Relaxed structures from a DFT study of Sb substituting for Si at the coincidence interface of tetragonal MoSi2(110) with N-terminated TiN(111)

They can include metastable forms and reference structures, such as a clean host or a free molecule. Learned potentials proposed many of the starting structures, and made any amorphous part.

A periodic cell (Mo26N36SbSi51Ti27), relaxed in r2SCAN with the first 30 atoms held:
141
Lattice="9.0347 0 0 4.4959 7.8367 0 1.022 0.5919 23.6454" pbc="T T T"
Ti 1.481 0.875 19.153
Ti 4.508 0.895 19.246
Ti 7.517 0.874 19.198
Ti 2.994 3.488 19.2
Ti 5.972 3.499 19.177
Ti 9.009 3.476 19.153
Ti 4.486 6.066 19.177
Ti 10.533 6.091 19.246
Ti 7.482 6.087 19.255
N 4.514 2.606 20.216
N 9.011 5.101 20.225
N 6.029 5.245 20.211
N 12.02 5.245 20.216
N 7.388 7.903 20.225
N 10.524 2.616 20.314
N 10.594 7.89 20.313
N 7.52 2.629 20.369
N 13.536 7.84 20.369
Mo 9.047 1.76 21.849
Si 6.799 3.035 22.034
Si 11.227 3.023 22.005
Si 9.047 4.551 21.963
Si 13.53 7.013 22.034
Si 6.929 8.209 21.963
Si 11.17 8.223 22.036
Mo 4.515 1.828 22.251
Mo 6.718 5.645 22.257
Mo 11.346 5.633 22.251
Si 4.536 4.381 22.397
Si 8.975 6.952 22.472
Si 6.91 0.523 0.719
Si 9.099 1.79 0.658
Mo 6.876 3.103 0.744
Mo 4.593 7.046 0.745
Si 2.354 0.534 0.77
Si 4.618 1.802 0.773
Mo 2.337 3.107 0.818
Si 4.631 4.436 0.823
Si 9.148 4.402 0.77
Si 11.375 5.735 0.773
Mo 9.142 7.048 0.816
Si 6.837 5.713 0.862
Mo 3.49 1.152 3.041
Mo 8.007 1.158 3.022
Si 5.765 2.468 3.018
Si 10.262 2.464 3.038
Si 3.453 3.754 3.038
Si 7.986 3.751 3.024
Mo 5.732 5.073 3.043
Mo 10.25 5.081 3.041
Si 8.013 6.395 3.048
Si 12.524 6.399 3.018
Si 5.706 7.687 3.024
Si 10.247 7.688 3.049
Si 2.365 0.512 5.29
Si 6.899 0.517 5.296
Si 4.604 1.804 5.299
Si 9.114 1.8 5.323
Mo 2.346 3.112 5.287
Mo 6.872 3.109 5.297
Si 4.612 4.425 5.299
Si 9.134 4.423 5.29
Si 6.848 5.72 5.291
Si 11.37 5.722 5.299
Mo 4.595 7.04 5.297
Mo 9.123 7.037 5.292
Mo 3.472 1.164 7.532
Mo 5.725 5.07 7.526
Mo 10.251 5.059 7.532
Si 7.988 6.38 7.512
Mo 8.022 1.167 7.615
Si 5.756 2.464 7.579
Si 10.257 2.462 7.581
Si 3.456 3.755 7.56
Si 7.989 3.771 7.587
Si 12.516 6.393 7.579
Si 5.725 7.68 7.587
Si 10.258 7.695 7.558
Mo 9.11 7.03 9.67
Si 2.452 0.412 9.841
Si 4.534 1.816 9.755
Mo 2.368 3.125 9.821
Mo 6.818 3.21 9.82
Si 4.611 4.424 9.752
Si 9.091 4.548 9.841
Si 6.881 5.739 9.763
Si 11.345 5.655 9.755
Mo 4.656 6.943 9.82
Si 9.184 1.84 9.91
Sb 6.882 0.507 10.371
Mo 1.4 0.95 11.999
Mo 9.034 3.367 12
Si 3.067 3.53 12.137
Si 9.05 6.996 12.109
Si 6.062 3.526 12.153
Si 4.555 6.129 12.153
N 4.544 2.826 12.964
N 5.885 5.162 13.017
N 12.227 5.161 12.964
N 7.357 2.723 13.122
N 10.748 2.746 13.103
N 9.03 5.357 13.066
N 13.537 7.652 13.122
N 7.62 7.793 13.066
N 10.383 7.767 13.173
Ti 9.027 1.748 14.115
Ti 6.007 1.655 14.244
Ti 11.94 7.012 14.245
Ti 3.045 1.682 14.292
Ti 7.598 4.426 14.287
Ti 10.489 4.428 14.294
Ti 6.101 7.014 14.287
Ti 4.518 4.37 14.47
Ti 8.981 6.952 14.517
N 7.524 0.878 15.435
N 1.499 0.885 15.465
N 4.515 0.906 15.54
N 3.007 3.495 15.52
N 6.013 3.492 15.524
N 9.028 3.484 15.465
N 4.501 6.103 15.524
N 10.548 6.091 15.541
N 7.486 6.089 15.574
Ti 7.502 2.607 16.674
Ti 10.54 2.625 16.66
Ti 6.035 5.249 16.729
Ti 10.497 7.833 16.745
Ti 13.508 7.836 16.675
Ti 4.507 2.615 16.751
Ti 9.024 5.248 16.755
Ti 12.024 5.234 16.752
Ti 7.521 7.842 16.755
N 6.035 1.746 17.946
N 9.011 1.74 17.928
N 2.988 1.752 17.939
N 7.519 4.34 17.933
N 10.521 4.345 17.939
N 5.985 6.988 17.932
N 12.031 6.992 17.946
N 4.497 4.358 17.963
N 9.011 6.972 18.003

A periodic cell (Mo26N36SbSi51Ti27), relaxed in r2SCAN with the first 30 atoms held:
141
Lattice="9.0347 0 0 4.4959 7.8367 0 1.022 0.5919 23.6454" pbc="T T T"
Ti 1.481 0.875 19.153
Ti 4.508 0.895 19.246
Ti 7.517 0.874 19.198
Ti 2.994 3.488 19.2
Ti 5.972 3.499 19.177
Ti 9.009 3.476 19.153
Ti 4.486 6.066 19.177
Ti 10.533 6.091 19.246
Ti 7.482 6.087 19.255
N 4.514 2.606 20.216
N 9.011 5.101 20.225
N 6.029 5.245 20.211
N 12.02 5.245 20.216
N 7.388 7.903 20.225
N 10.524 2.616 20.314
N 10.594 7.89 20.313
N 7.52 2.629 20.369
N 13.536 7.84 20.369
Mo 9.047 1.76 21.849
Si 6.799 3.035 22.034
Si 11.227 3.023 22.005
Si 9.047 4.551 21.963
Si 13.53 7.013 22.034
Si 6.929 8.209 21.963
Si 11.17 8.223 22.036
Mo 4.515 1.828 22.251
Mo 6.718 5.645 22.257
Mo 11.346 5.633 22.251
Si 4.536 4.381 22.397
Si 8.975 6.952 22.472
Si 6.913 0.518 0.714
Si 9.102 1.786 0.657
Mo 6.879 3.098 0.743
Mo 4.596 7.041 0.744
Si 2.357 0.529 0.769
Si 4.62 1.797 0.772
Mo 2.34 3.103 0.818
Si 4.634 4.43 0.822
Si 9.151 4.397 0.767
Si 11.377 5.73 0.771
Mo 9.145 7.043 0.816
Si 6.839 5.708 0.861
Mo 3.495 1.143 3.042
Mo 8.012 1.149 3.018
Si 5.77 2.459 3.015
Si 10.27 2.456 3.035
Si 3.459 3.744 3.04
Si 7.992 3.742 3.022
Mo 5.737 5.064 3.042
Mo 10.255 5.071 3.041
Si 8.018 6.386 3.045
Si 12.529 6.389 3.011
Si 5.714 7.678 3.024
Si 10.251 7.679 3.046
Si 2.377 0.501 5.303
Si 6.906 0.504 5.292
Si 4.608 1.791 5.297
Si 9.127 1.79 5.298
Mo 2.356 3.095 5.296
Mo 6.877 3.099 5.293
Si 4.616 4.409 5.303
Si 9.143 4.41 5.294
Si 6.854 5.706 5.285
Si 11.375 5.705 5.288
Mo 4.604 7.023 5.288
Mo 9.126 7.026 5.29
Mo 10.262 5.046 7.528
Mo 5.73 5.053 7.529
Si 7.997 6.356 7.516
Si 10.262 7.68 7.536
Mo 3.481 1.137 7.562
Mo 8.025 1.147 7.576
Si 10.259 2.445 7.61
Si 5.762 2.46 7.572
Si 3.459 3.727 7.588
Si 8 3.751 7.572
Si 12.518 6.357 7.554
Si 5.723 7.664 7.551
Mo 9.146 6.969 9.669
Si 2.357 0.321 9.78
Si 6.976 0.378 9.793
Mo 2.334 3.146 9.848
Mo 6.858 3.183 9.816
Si 4.602 4.482 9.762
Si 9.109 4.494 9.822
Si 6.899 5.696 9.754
Si 11.337 5.7 9.809
Mo 4.629 6.957 9.789
Si 9.038 1.748 10.012
Sb 4.62 1.72 10.174
Mo 1.423 0.944 11.996
Mo 9.012 3.367 12.023
Si 4.534 6.159 12.14
Si 9.125 6.96 12.107
Si 3.045 3.589 12.152
Si 6.059 3.564 12.155
N 4.53 2.861 12.969
N 5.874 5.185 13.013
N 12.214 5.194 12.98
N 7.34 2.729 13.121
N 10.741 2.752 13.095
N 9.045 5.347 13.069
N 13.535 7.674 13.121
N 7.635 7.789 13.055
N 10.386 7.765 13.182
Ti 9.015 1.75 14.116
Ti 6.006 1.665 14.24
Ti 11.932 7.023 14.236
Ti 3.036 1.69 14.282
Ti 7.596 4.431 14.295
Ti 10.492 4.429 14.321
Ti 6.106 7.014 14.274
Ti 4.514 4.386 14.48
Ti 8.964 6.968 14.508
N 7.518 0.884 15.435
N 1.496 0.889 15.461
N 4.511 0.912 15.539
N 3.006 3.5 15.522
N 6.009 3.499 15.525
N 9.023 3.487 15.471
N 4.499 6.112 15.527
N 10.542 6.103 15.543
N 7.483 6.094 15.577
Ti 4.5 2.62 16.748
Ti 7.499 2.612 16.675
Ti 10.538 2.63 16.662
Ti 6.035 5.253 16.729
Ti 10.497 7.836 16.748
Ti 13.507 7.84 16.674
Ti 12.023 5.238 16.758
Ti 9.02 5.251 16.757
Ti 7.519 7.845 16.754
N 6.032 1.748 17.945
N 9.009 1.741 17.929
N 2.986 1.754 17.94
N 7.517 4.343 17.934
N 10.52 4.348 17.94
N 5.984 6.991 17.932
N 12.03 6.996 17.947
N 4.498 4.361 17.965
N 9.01 6.975 18.003

A periodic cell (Mo26N36SbSi51Ti27), relaxed in r2SCAN with the first 30 atoms held:
141
Lattice="9.0347 0 0 4.4959 7.8367 0 1.022 0.5919 23.6454" pbc="T T T"
Ti 1.481 0.875 19.153
Ti 4.508 0.895 19.246
Ti 7.517 0.874 19.198
Ti 2.994 3.488 19.2
Ti 5.972 3.499 19.177
Ti 9.009 3.476 19.153
Ti 4.486 6.066 19.177
Ti 10.533 6.091 19.246
Ti 7.482 6.087 19.255
N 4.514 2.606 20.216
N 9.011 5.101 20.225
N 6.029 5.245 20.211
N 12.02 5.245 20.216
N 7.388 7.903 20.225
N 10.524 2.616 20.314
N 10.594 7.89 20.313
N 7.52 2.629 20.369
N 13.536 7.84 20.369
Mo 9.047 1.76 21.849
Si 6.799 3.035 22.034
Si 11.227 3.023 22.005
Si 9.047 4.551 21.963
Si 13.53 7.013 22.034
Si 6.929 8.209 21.963
Si 11.17 8.223 22.036
Mo 4.515 1.828 22.251
Mo 6.718 5.645 22.257
Mo 11.346 5.633 22.251
Si 4.536 4.381 22.397
Si 8.975 6.952 22.472
Si 6.914 0.532 0.711
Si 9.103 1.799 0.657
Mo 6.88 3.112 0.744
Mo 4.597 7.054 0.744
Si 2.358 0.542 0.768
Si 4.621 1.81 0.77
Mo 2.342 3.116 0.819
Si 4.635 4.444 0.821
Si 9.153 4.411 0.768
Si 11.378 5.742 0.77
Mo 9.145 7.056 0.814
Si 6.84 5.721 0.862
Mo 3.498 1.168 3.04
Mo 8.015 1.174 3.018
Si 5.774 2.486 3.013
Si 10.271 2.482 3.033
Si 3.462 3.77 3.037
Si 7.994 3.768 3.023
Mo 5.74 5.089 3.044
Mo 10.257 5.096 3.041
Si 8.02 6.41 3.046
Si 12.533 6.414 3.012
Si 5.715 7.702 3.022
Si 10.254 7.704 3.041
Si 2.376 0.535 5.294
Si 6.912 0.54 5.284
Si 4.613 1.829 5.281
Si 9.127 1.825 5.298
Mo 2.356 3.136 5.29
Mo 6.881 3.137 5.295
Si 4.625 4.45 5.311
Si 9.145 4.447 5.299
Si 6.856 5.741 5.293
Si 11.38 5.744 5.284
Mo 4.609 7.059 5.294
Mo 9.131 7.06 5.289
Mo 3.491 1.193 7.535
Mo 10.263 5.096 7.539
Si 8.009 6.417 7.517
Si 10.279 7.731 7.519
Mo 8.03 1.193 7.574
Si 5.761 2.501 7.56
Si 10.26 2.488 7.582
Si 3.46 3.782 7.556
Si 7.996 3.8 7.599
Mo 5.731 5.095 7.55
Si 12.526 6.408 7.566
Si 5.73 7.7 7.584
Mo 9.183 7.124 9.673
Si 6.891 0.533 9.837
Si 2.439 0.604 9.773
Si 4.638 1.829 9.794
Mo 6.817 3.137 9.819
Mo 2.376 3.154 9.823
Si 4.533 4.418 9.752
Si 9.263 4.528 9.832
Si 11.358 5.809 9.823
Mo 4.577 7.016 9.818
Si 9.028 1.783 9.995
Sb 6.924 5.779 10.135
Mo 1.361 0.929 11.999
Mo 9.005 3.402 12.05
Si 9.12 7.582 12.006
Si 3.051 3.516 12.144
Si 6.012 3.47 12.154
Si 4.462 6.111 12.152
N 4.515 2.802 12.979
N 5.84 5.14 12.998
N 12.185 5.138 12.988
N 7.642 7.876 13.017
N 7.339 2.704 13.119
N 10.728 2.721 13.091
N 9.021 5.198 13.149
N 13.503 7.636 13.115
N 10.39 7.825 13.183
Ti 9.009 1.719 14.122
Ti 6.098 7.023 14.239
Ti 3.05 1.693 14.35
Ti 6.005 1.683 14.302
Ti 7.55 4.387 14.321
Ti 10.502 4.388 14.321
Ti 11.932 7.009 14.257
Ti 8.984 6.795 14.369
Ti 4.504 4.36 14.478
N 1.491 0.868 15.459
N 4.508 0.865 15.537
N 7.519 0.868 15.451
N 2.999 3.483 15.535
N 6.003 3.48 15.539
N 9.018 3.457 15.478
N 4.497 6.098 15.519
N 10.528 6.084 15.53
N 7.48 6.089 15.551
Ti 7.489 2.585 16.697
Ti 10.542 2.593 16.676
Ti 6.031 5.236 16.722
Ti 7.521 7.824 16.731
Ti 10.48 7.824 16.735
Ti 13.51 7.832 16.672
Ti 4.503 2.636 16.769
Ti 9.021 5.245 16.751
Ti 12.008 5.215 16.751
N 2.986 1.736 17.937
N 9.009 1.732 17.933
N 7.513 4.34 17.935
N 10.518 4.34 17.942
N 5.989 6.984 17.925
N 12.023 6.985 17.94
N 6.028 1.732 17.951
N 4.495 4.364 17.97
N 9.009 6.962 17.993

A periodic cell (Mo26N36Si52Ti27), relaxed in r2SCAN with the first 30 atoms held:
141
Lattice="9.0347 0 0 4.4959 7.8367 0 1.022 0.5919 23.6454" pbc="T T T"
Ti 1.481 0.875 19.153
Ti 4.508 0.895 19.246
Ti 7.517 0.874 19.198
Ti 2.994 3.488 19.2
Ti 5.972 3.499 19.177
Ti 9.009 3.476 19.153
Ti 4.486 6.066 19.177
Ti 10.533 6.091 19.246
Ti 7.482 6.087 19.255
N 4.514 2.606 20.216
N 9.011 5.101 20.225
N 6.029 5.245 20.211
N 12.02 5.245 20.216
N 7.388 7.903 20.225
N 10.524 2.616 20.314
N 10.594 7.89 20.313
N 7.52 2.629 20.369
N 13.536 7.84 20.369
Mo 9.047 1.76 21.849
Si 6.799 3.035 22.034
Si 11.227 3.023 22.005
Si 9.047 4.551 21.963
Si 13.53 7.013 22.034
Si 6.929 8.209 21.963
Si 11.17 8.223 22.036
Mo 4.515 1.828 22.251
Mo 6.718 5.645 22.257
Mo 11.346 5.633 22.251
Si 4.536 4.381 22.397
Si 8.975 6.952 22.472
Si 6.911 0.53 0.717
Si 9.1 1.798 0.66
Mo 6.877 3.111 0.745
Mo 4.594 7.054 0.744
Si 2.355 0.541 0.77
Si 4.619 1.809 0.773
Mo 2.339 3.115 0.819
Si 4.632 4.443 0.823
Si 9.15 4.41 0.771
Si 11.376 5.742 0.773
Mo 9.143 7.055 0.816
Si 6.838 5.721 0.863
Mo 3.492 1.166 3.042
Mo 8.01 1.172 3.019
Si 5.768 2.482 3.018
Si 10.266 2.479 3.039
Si 3.455 3.767 3.042
Si 7.989 3.765 3.027
Mo 5.734 5.087 3.043
Mo 10.252 5.094 3.043
Si 8.015 6.408 3.049
Si 12.526 6.411 3.018
Si 5.71 7.7 3.026
Si 10.249 7.702 3.047
Si 2.369 0.533 5.3
Si 6.904 0.536 5.292
Si 4.605 1.824 5.295
Si 9.121 1.822 5.309
Mo 2.349 3.132 5.295
Mo 6.874 3.132 5.294
Si 4.614 4.444 5.305
Si 9.139 4.443 5.303
Si 6.85 5.738 5.292
Si 11.371 5.739 5.298
Mo 4.601 7.056 5.294
Mo 9.124 7.056 5.29
Mo 3.48 1.188 7.546
Mo 5.729 5.093 7.535
Mo 10.254 5.09 7.548
Si 7.992 6.408 7.518
Si 10.267 7.724 7.537
Mo 8.023 1.188 7.582
Si 5.753 2.496 7.57
Si 10.256 2.485 7.613
Si 3.45 3.776 7.58
Si 7.996 3.792 7.595
Si 12.519 6.403 7.576
Si 5.722 7.705 7.584
Mo 9.144 7.095 9.661
Si 2.438 0.455 9.819
Si 6.88 0.526 9.837
Si 4.611 1.827 9.802
Mo 2.37 3.152 9.84
Mo 6.821 3.191 9.812
Si 4.598 4.448 9.759
Si 6.887 5.763 9.759
Si 11.344 5.772 9.825
Mo 4.623 6.988 9.812
Si 9.112 4.588 9.865
Si 9.028 1.781 10.005
Mo 1.379 0.925 12.004
Mo 9.009 3.422 12.049
Si 9.1 7.46 12.007
Si 3.058 3.522 12.144
Si 6.053 3.51 12.146
Si 4.517 6.13 12.142
N 4.535 2.82 12.973
N 5.867 5.158 13.01
N 12.21 5.15 12.978
N 7.637 7.861 13.029
N 7.352 2.709 13.124
N 10.732 2.727 13.091
N 9.027 5.225 13.137
N 13.509 7.649 13.119
N 10.387 7.816 13.171
Ti 9.011 1.726 14.115
Ti 6.104 7.02 14.247
Ti 11.936 7.011 14.241
Ti 3.05 1.696 14.338
Ti 6.003 1.675 14.277
Ti 7.556 4.403 14.321
Ti 10.503 4.394 14.317
Ti 8.984 6.818 14.387
Ti 4.511 4.364 14.468
N 7.519 0.87 15.441
N 1.494 0.873 15.46
N 4.512 0.871 15.533
N 3.005 3.487 15.53
N 6.007 3.483 15.534
N 9.022 3.463 15.477
N 4.499 6.101 15.519
N 10.535 6.087 15.53
N 7.484 6.092 15.56
Ti 7.493 2.588 16.691
Ti 10.546 2.6 16.674
Ti 6.031 5.24 16.723
Ti 12.013 5.217 16.749
Ti 7.524 7.828 16.734
Ti 10.486 7.829 16.735
Ti 13.51 7.836 16.671
Ti 4.507 2.636 16.764
Ti 9.024 5.247 16.753
N 2.988 1.739 17.936
N 6.03 1.734 17.948
N 9.01 1.733 17.932
N 7.515 4.341 17.934
N 10.52 4.342 17.942
N 5.99 6.987 17.925
N 12.026 6.987 17.939
N 4.497 4.364 17.968
N 9.01 6.965 17.993

A periodic cell (Mo26N36SbSi51Ti27), relaxed in r2SCAN with the first 30 atoms held:
141
Lattice="9.0347 0 0 4.4959 7.8367 0 1.022 0.5919 23.6454" pbc="T T T"
Ti 1.481 0.875 19.153
Ti 4.508 0.895 19.246
Ti 7.517 0.874 19.198
Ti 2.994 3.488 19.2
Ti 5.972 3.499 19.177
Ti 9.009 3.476 19.153
Ti 4.486 6.066 19.177
Ti 10.533 6.091 19.246
Ti 7.482 6.087 19.255
N 4.514 2.606 20.216
N 9.011 5.101 20.225
N 6.029 5.245 20.211
N 12.02 5.245 20.216
N 7.388 7.903 20.225
N 10.524 2.616 20.314
N 10.594 7.89 20.313
N 7.52 2.629 20.369
N 13.536 7.84 20.369
Mo 9.047 1.76 21.849
Si 6.799 3.035 22.034
Si 11.227 3.023 22.005
Si 9.047 4.551 21.963
Si 13.53 7.013 22.034
Si 6.929 8.209 21.963
Si 11.17 8.223 22.036
Mo 4.515 1.828 22.251
Mo 6.718 5.645 22.257
Mo 11.346 5.633 22.251
Si 4.536 4.381 22.397
Si 8.975 6.952 22.472
Si 9.096 1.789 0.649
Si 6.907 0.521 0.705
Mo 6.873 3.102 0.738
Mo 4.59 7.045 0.739
Si 2.351 0.532 0.763
Si 4.615 1.8 0.768
Mo 2.334 3.106 0.812
Si 4.629 4.435 0.817
Si 9.145 4.401 0.763
Si 11.372 5.733 0.768
Mo 9.139 7.047 0.812
Si 6.834 5.711 0.856
Mo 3.484 1.149 3.033
Mo 8.001 1.155 3.009
Si 5.759 2.465 3.005
Si 10.258 2.462 3.023
Si 7.98 3.748 3.014
Si 3.448 3.751 3.025
Mo 5.726 5.07 3.033
Mo 10.244 5.077 3.033
Si 8.006 6.391 3.035
Si 12.518 6.395 3.005
Si 5.701 7.683 3.014
Si 10.239 7.684 3.034
Si 2.358 0.506 5.283
Si 6.888 0.51 5.269
Si 4.592 1.799 5.281
Si 9.106 1.795 5.282
Mo 2.339 3.108 5.278
Mo 6.861 3.107 5.28
Si 4.603 4.42 5.286
Si 9.126 4.42 5.283
Si 6.837 5.713 5.278
Si 11.359 5.714 5.281
Mo 4.588 7.032 5.28
Mo 9.11 7.03 5.278
Mo 7.991 1.149 7.546
Mo 3.461 1.155 7.535
Si 10.267 2.467 7.532
Mo 5.714 5.063 7.514
Mo 10.238 5.053 7.535
Si 7.978 6.374 7.502
Si 10.242 7.686 7.504
Si 5.73 2.466 7.553
Si 3.443 3.748 7.56
Si 7.973 3.765 7.57
Si 12.504 6.37 7.553
Si 5.712 7.669 7.57
Mo 9.134 7.044 9.65
Si 6.855 5.724 9.738
Si 6.769 0.441 9.8
Si 4.592 1.785 9.799
Mo 2.389 3.137 9.836
Mo 6.762 3.191 9.793
Si 4.58 4.407 9.752
Si 11.347 5.722 9.799
Mo 4.611 6.904 9.793
Si 2.494 0.386 9.864
Si 9.089 4.598 9.865
Sb 9.009 1.739 10.063
Mo 1.496 0.896 12.111
Si 3.071 3.532 12.149
Mo 9.036 3.478 12.111
Si 9.157 7.058 12.09
Si 6.053 3.509 12.153
Si 4.535 6.13 12.153
N 4.541 2.825 12.981
N 5.88 5.159 13.013
N 12.224 5.16 12.981
N 7.359 2.724 13.134
N 10.745 2.744 13.105
N 9.06 5.396 13.065
N 13.539 7.653 13.135
N 7.669 7.8 13.064
N 10.414 7.785 13.19
Ti 9.025 1.747 14.136
Ti 3.056 1.696 14.321
Ti 6.019 1.663 14.252
Ti 7.607 4.431 14.277
Ti 10.506 4.432 14.321
Ti 6.11 7.019 14.276
Ti 11.951 7.019 14.252
Ti 4.525 4.374 14.478
Ti 8.97 6.946 14.488
N 7.53 0.882 15.444
N 1.502 0.884 15.479
N 4.526 0.901 15.549
N 3.013 3.499 15.529
N 6.018 3.497 15.531
N 9.028 3.488 15.479
N 4.507 6.104 15.531
N 10.549 6.103 15.549
N 7.493 6.094 15.583
Ti 7.501 2.611 16.682
Ti 10.542 2.626 16.669
Ti 6.04 5.251 16.73
Ti 13.512 7.834 16.682
Ti 4.505 2.621 16.761
Ti 9.032 5.25 16.765
Ti 12.028 5.229 16.761
Ti 7.527 7.848 16.765
Ti 10.502 7.836 16.751
N 6.035 1.747 17.949
N 9.012 1.74 17.932
N 2.989 1.752 17.945
N 7.521 4.344 17.935
N 10.522 4.347 17.945
N 5.99 6.988 17.934
N 12.033 6.992 17.948
N 4.503 4.362 17.966
N 9.012 6.973 18.004

A periodic cell (Mo26N36SbSi51Ti27), relaxed in r2SCAN with the first 30 atoms held:
141
Lattice="9.0347 0 0 4.4959 7.8367 0 1.022 0.5919 23.6454" pbc="T T T"
Ti 1.481 0.875 19.153
Ti 4.508 0.895 19.246
Ti 7.517 0.874 19.198
Ti 2.994 3.488 19.2
Ti 5.972 3.499 19.177
Ti 9.009 3.476 19.153
Ti 4.486 6.066 19.177
Ti 10.533 6.091 19.246
Ti 7.482 6.087 19.255
N 4.514 2.606 20.216
N 9.011 5.101 20.225
N 6.029 5.245 20.211
N 12.02 5.245 20.216
N 7.388 7.903 20.225
N 10.524 2.616 20.314
N 10.594 7.89 20.313
N 7.52 2.629 20.369
N 13.536 7.84 20.369
Mo 9.047 1.76 21.849
Si 6.799 3.035 22.034
Si 11.227 3.023 22.005
Si 9.047 4.551 21.963
Si 13.53 7.013 22.034
Si 6.929 8.209 21.963
Si 11.17 8.223 22.036
Mo 4.515 1.828 22.251
Mo 6.718 5.645 22.257
Mo 11.346 5.633 22.251
Si 4.536 4.381 22.397
Si 8.975 6.952 22.472
Si 9.118 1.78 0.65
Si 6.931 0.512 0.702
Mo 6.896 3.091 0.735
Mo 4.614 7.035 0.738
Si 2.373 0.523 0.763
Si 4.637 1.791 0.762
Mo 2.357 3.097 0.814
Si 4.65 4.423 0.816
Si 9.167 4.391 0.761
Si 11.393 5.724 0.763
Mo 9.161 7.037 0.808
Si 6.856 5.7 0.855
Mo 3.528 1.131 3.03
Mo 8.045 1.138 3.007
Si 5.803 2.448 2.999
Si 10.301 2.444 3.025
Si 3.489 3.732 3.025
Si 8.024 3.731 3.007
Mo 5.769 5.052 3.031
Mo 10.286 5.059 3.03
Si 8.051 6.373 3.034
Si 12.56 6.377 2.998
Si 5.744 7.666 3.01
Si 10.284 7.667 3.029
Si 2.424 0.482 5.275
Si 6.956 0.487 5.268
Si 4.657 1.773 5.272
Si 9.173 1.772 5.287
Mo 2.401 3.079 5.279
Mo 6.925 3.083 5.275
Si 4.663 4.392 5.277
Si 9.192 4.392 5.279
Si 6.903 5.688 5.271
Si 11.421 5.687 5.273
Mo 4.65 7.005 5.276
Mo 9.176 7.006 5.273
Mo 3.564 1.123 7.517
Si 5.822 2.435 7.522
Mo 5.792 5.031 7.511
Mo 10.321 5.018 7.523
Si 8.07 6.335 7.497
Si 12.579 6.339 7.543
Si 5.77 7.635 7.524
Si 10.341 7.654 7.505
Mo 8.088 1.127 7.564
Si 10.326 2.42 7.594
Si 3.519 3.713 7.553
Si 8.059 3.721 7.556
Mo 9.301 6.959 9.646
Si 4.784 1.782 9.745
Si 6.942 5.584 9.708
Si 6.957 0.434 9.81
Mo 2.446 3.125 9.822
Mo 6.883 3.117 9.792
Si 4.663 4.373 9.751
Si 9.19 4.457 9.802
Si 11.463 5.669 9.787
Mo 4.658 6.898 9.793
Sb 2.578 0.372 10.015
Si 9.021 1.717 10.027
Mo 8.961 3.363 12.012
Si 9.651 6.709 11.988
Si 6.024 3.488 12.142
Mo 1.309 0.954 12.153
Si 3.038 3.542 12.153
Si 4.515 6.13 12.152
N 4.504 2.823 12.978
N 5.85 5.152 13.004
N 12.195 5.168 12.969
N 9.108 5.343 13.031
N 7.305 2.713 13.136
N 10.7 2.789 13.118
N 13.457 7.651 13.149
N 10.418 7.745 13.174
N 7.433 7.888 13.193
Ti 5.975 1.65 14.248
Ti 8.956 1.779 14.175
Ti 7.591 4.441 14.24
Ti 2.986 1.732 14.33
Ti 6.014 7.01 14.341
Ti 11.952 7.001 14.311
Ti 8.814 7.056 14.339
Ti 10.486 4.438 14.375
Ti 4.495 4.372 14.473
N 1.452 0.905 15.501
N 4.484 0.902 15.526
N 7.487 0.885 15.463
N 2.985 3.506 15.545
N 5.993 3.501 15.524
N 8.995 3.504 15.474
N 10.493 6.117 15.545
N 4.471 6.105 15.55
N 7.472 6.099 15.553
Ti 7.483 2.623 16.68
Ti 10.504 2.654 16.69
Ti 6.009 5.258 16.729
Ti 9 5.265 16.736
Ti 10.468 7.829 16.738
Ti 13.469 7.843 16.707
Ti 4.475 2.621 16.756
Ti 12.034 5.228 16.777
Ti 7.511 7.851 16.756
N 6.017 1.747 17.942
N 8.996 1.748 17.938
N 2.977 1.757 17.945
N 7.51 4.351 17.927
N 10.5 4.359 17.943
N 5.976 6.988 17.938
N 4.497 4.358 17.972
N 8.994 6.981 17.997
N 12.008 6.997 17.955
